AM05 gives Pd4Al in I4/m (remark: doubtful: it includes the strain energy of another functional's geometry) an energy of formation of -0.5 eV per atom.